Computed values

Co$_5$Ag$_3$ (Pmm2, #25)
functional: revTPSS
remark: doubtful: it includes the strain energy of another functional's geometry
heat of formation: 0.4 eV/atom